First-principles data

We ran r²SCAN+D3(BJ)-ATM on As substituting for N (site 2 of 4) in NbW4CN4 (P3m1) (1 in 16) and found that its substitution energy is 2.83 eV.
We ran MACE-MPA-0 (machine-learned potential) on a Lu atom occupying a La lattice site (8-fold site) in Sn4Pd2La3 (C2/m) (1 in 12) and found that its substitution energy is 0.82 eV.
When Ca substituting for Mg in SrMg2Rh (Cmcm) (1 in 16) is calculated with r²SCAN+SOC (remark: doubtful: it includes the strain energy of another functional's geometry), the substitution energy is 0.34 eV.
When an O atom occupying a N lattice site (site 3 of 3) in Mo4WN5 (P-6m2) (1 in 20) is calculated with DFT (PBEsol) (remark: doubtful), the substitution energy is -0.16 eV.
When Ag substituting for Zn in SrZn2 (P6/mmm) (1 in 24) is calculated with r2SCAN meta-GGA, the substitution energy is -0.03 eV.
We ran DFT (PBEsol) on a C atom occupying a N lattice site in Zr4YN4 (I4/m) (1 in 16) and found that its substitution energy is 1.87 eV.
When Ga substituting for Zn in SrCa2Zn2 (P4/mbm) (1 in 12) is calculated with AM05 (remark: doubtful: it includes the strain energy of another functional's geometry), the substitution energy is -0.85 eV.
When a Rh atom occupying a Nb lattice site in pyrochlore calcium pyroniobate (1 in 8) is calculated with r²SCAN+D3(BJ) (remark: doubtful: it includes the strain energy of another functional's geometry), the substitution energy is 8.48 eV.